Simulation summary

When hexagonal neptunium diboride [P6/mmm] is calculated with r²SCAN, the net magnetization is 0.0 μ_B/atom. Experiment gives it a saturation moment per atom of 0.1 μB (AlB2 type, approximate, magnetization).
We ran revPBE0 on monoclinic RuNa$_{3}$F$_{7}$ [Cm] and found that its net magnetization is 0.2 μ_B/atom.
We ran HSE06+D3(BJ) on trigonal Mo$_{2}$VS$_{4}$Te$_{2}$ [P3m1] (on the lattice of WMo2S4Te2) and found that its net magnetization is 0.1 μ_B/atom.
We ran GGA-PBEsol on rhombohedral IrMgF$_{6}$ [R$\bar{3}$] and found that its net magnetization is 0.1 μ_B/atom.
We ran r²SCAN on Ta5VPt2 [P-4m2] (spins alternating (100) planes) and found that its net magnetization is 0.0 μ_B/atom.
We ran DFT-LDA on L21 AlCo$_{2}$Nb (-1.5% uniaxial strain along [001], other dimensions held) and found that its net magnetization is 0.4 μ_B/atom. As measured, unstrained AlCo2Nb (L2_1, Fm-3m) has a saturation moment per atom of 0.338 μB.
When orthorhombic CoIr$_{2}$W [Amm2] is calculated with MS-B86bl, the net magnetization is 0.3 μ_B/atom.
We ran LDA (VWN) on MnPd2In [Fm-3m] (+1% biaxial strain in the (001) plane) and found that its net magnetization is 1.0 μ_B/atom.
We ran HSE on orthorhombic Ga$_{2}$CoO$_{6}$ [Pnnm] (spins alternating (001) planes) and found that its net magnetization is 0.0 μ_B/atom.
We ran TASK on tetragonal Fe$_{5}$Si$_{7}$ [I4mm] and found that its net magnetization is 0.5 μ_B/atom.
We ran PBEsol+SOC on tetragonal FeLu$_{2}$O$_{4}$ [I4/mmm] and found that its net magnetization is 0.4 μ_B/atom.
We ran WC on cubic RhMn [Pm$\bar{3}$m] and found that its net magnetization is 2.0 μ_B/atom.
We ran GGA-PBEsol on beta-copper(II) pyroarsenate and found that its net magnetization is 0.2 μ_B/atom.
We ran GGA-PBEsol on rhombohedral Ag$_{5}$Co$_{2}$Ru$_{3}$ [R$\bar{3}$m] and found that its net magnetization is 0.6 μ_B/atom.
We ran r²SCAN on tetragonal NiAu$_{6}$V [P4/mmm] and found that its net magnetization is 0.0 μ_B/atom.
When GdLaO3 [P63/mmc] is calculated with GGA-PBEsol, the net magnetization is 1.4 μ_B/atom.